First-principles data

r2SCANh run on Cs2RbHf3Ge3SbO16 in Cm (remark: without LO-TO splitting) finished: top optical phonon = 884 cm⁻¹
r2SCANh run on NaAu3Ga2Al2S8 in Pbam (remark: without LO-TO splitting) finished: top optical phonon = 520 cm⁻¹